Simulation summary

[GGA-PBEsol] hexagonal Co₁₂PdRu₃ in P6̄m2: density = 10.27 g/cc, average distance from each atom to its closest neighbor = 2.444 Å, cell length a = 5.107 Å, length of lattice vector c = 7.998 Å, Ru-site bond length averaged over the 12 nearest neighbours = 2.549 Å